Calculated properties

Formula & Space group & Case & Functional & Remark & Local spin population from Voronoi analysis [electrons] & Local s-channel spin population (PAW-sphere projection) [electrons] & Atomic p spin population ρ$_p$ (PAW sphere) [electrons] & d-orbital spin population in the atom's PAW sphere [electrons] \\
\hline
4H-SiC & P63mc & Al on Si's site next to B on C's site, 4H polytype, charge +1, spin 1/2, on the hexagonal site of Si and the quasi-cubic site of C, about Cs symmetry, nucleus: Si with 3 C at 1.87 to 1.90 Å and 1 B at 1.93 Å, 1.93 Å from the atom with the most spin & HSE06 & this charge is never the stable one; probably depends on the cell's size & 0.000 & -0.001 & -0.003 & 0.004 \\